Calculated properties

compound, space group, method, remark, zone-centre longitudinal optic mode frequency [1/cm]
corundum-type Cr2O3, -, "PBEsol+U, on the crystal relaxed again in that", the highest of several in any direction, 713
olivine-type LiNiPO4, -, HSEsol, the highest of several in any direction, 1208
tetragonal BaMoO4, -, DFT (PBE), the highest of several in any direction, 880
FeSb2O4, P42/mbc, hybrid DFT (HSE06), the highest of several in any direction, 729
rutile SnO2, "P4_2/mnm, no. 136", DFT (r2SCAN), the highest of several in any direction, 743
scheelite-type SrMoO4, "I4_1/a, no. 88", PBE+U, the highest of several in any direction, 886
orthorhombic KNb3O8, "Cmcm, no. 63", HSE06+D3, the highest of several in any direction, 1045
stibnite Sb2S3, "Pnma, no. 62", hybrid DFT (HSE06), the highest of several in any direction, 364
zircon-type LuVO4, "I4_1/amd, no. 141", PBE+D3, the highest of several in any direction, 944
hausmannite (Mn3O4), -, RPBE, the highest of several in any direction, 612
trigonal Li2ZrF6, -, r²SCANh, the highest of several in any direction, 641
geikielite (MgTiO3), "R-3, no. 148", DFT-LDA, the highest of several in any direction, 812